Calculated properties

tetragonal Os₄Ho₅Ge₁₀ (space group #127) by r2SCAN meta-GGA => states at the Fermi level 0.51 per eV per atom
triclinic AgCu₄Pd₄ (space group #2) by r2SCAN meta-GGA => states at the Fermi level 0.31 per eV per atom
Na2UTe3 (space group C2/m) by r2SCAN+rVV10 => states at the Fermi level 0.19 per eV per atom
orthorhombic Sn₆Ru₃Ba (space group #63) by r2SCAN meta-GGA => states at the Fermi level 0.41 per eV per atom